First-principles data

We ran revPBE on the (001) surface of Pd (Fm-3m) (7.8 Å film) and found that its DOS near E_F (about ±0.2 eV) is 2.157 states/eV per atom.